DFT results

Q: What does PBE+D3(BJ) give for Ti3S5Se (P3m1)?
A: The ρ_calc is 3.837 g/cm^3, the average nearest-neighbour interatomic distance is 2.422 Å, the length of lattice vector a is 3.379 Å, the c lattice constant is 16.76 Å and the ⟨dNN⟩ (Ti site, 6-fold coordination) is 2.431 Å.

Q: What does rev-vdW-DF2 give for ZrC (R3m)?
A: The ρ_calc is 6.426 g/cm^3, the average nearest-neighbour interatomic distance is 2.348 Å, the length of lattice vector a is 3.294 Å, the c lattice constant is 17.04 Å and the ⟨dNN⟩ (Zr site, 3-fold coordination) is 2.336 Å.
When ZrC (Fm-3m) is measured, the density is 6730 kg/m³.

Task: estimate the PBEsol result for RuCo₂PdSi₈ (Pmmm, orthorhombic).
Answer: ρ_calc 5.526 g/cm^3, average nearest-neighbour interatomic distance 2.322 Å, length of lattice vector a 3.771 Å, b lattice parameter 5.839 Å, c lattice constant 7.507 Å and ⟨dNN⟩ (Pd site, 8-fold coordination) 2.493 Å

Task: estimate the r²SCAN result for B₃P₂As (Cm, monoclinic).
Answer: ρ_calc 3.812 g/cm^3, average nearest-neighbour interatomic distance 1.973 Å, length of lattice vector a 12.15 Å, b lattice parameter 3.246 Å, c lattice constant 7.785 Å and β (conventional cell) 106.2 deg